Computed values

| Formula | Space group | System | Method | Remark | Result |
|---|---|---|---|---|---|
| bare TiN(100) surface | - | C atom (bonded to H and 2 C, and to Ti of the surface) of intact adsorbed CoCp(CO)2, surface coverage 0.86 nm⁻² | PBEsol ΔSCF on r²SCAN+rVV10 geometries | its lab check passed, but had no case like this; partly dissociated, with a bond stretched by over 18% | C 1s core-electron binding energy (CEBE) from EF on a scale anchored to one measured line 283.92 eV |
| clean W(100) | - | one impact of a neutral 8 eV He atom, perpendicular impact on a slab at 0 K, lateral offsets of 1.16 and 1.63 Å from two uppermost W atoms, depth positive below the highest host atom and negative above | r²SCAN molecular dynamics | one trajectory, not a mean | nearest-neighbor distance of the projectile at t = 0.7 fs 3.52 Å; nearest-neighbor distance of the projectile at t = 4 fs 2.92 Å; nearest-neighbor distance of the projectile at t = 7.4 fs 2.33 Å; nearest-neighbor distance of the projectile at t = 10.9 fs 1.80 Å; nearest-neighbor distance of the projectile at t = 15.9 fs 1.42 Å; nearest-neighbor distance of the projectile at t = 21.1 fs 1.35 Å |
| Al7ScN8 | Cm, no. 8 | point defect As_{N}, ordered alloy, Wyckoff position 2a, coordinated by 4 Al at an average distance of 1.94 Å | HSE06 | - | FWHM at 300 K of the luminescence from electron capture by a centre of charge +1 0.57 eV |
| polar orthorhombic (Pca21) ZrO2 with In on 3.12% of the cation sites and Nb on 3.12% of the cation sites | - | stress-free, one quasi-random Zr30InNbO64 cell, single domain, axis 1 the long one and 3 along the polarization as counted from fluorite | LDA | not checked against measurements | elastic constant C44 85 GPa; elastic constant C55 91 GPa; elastic constant C66 128 GPa |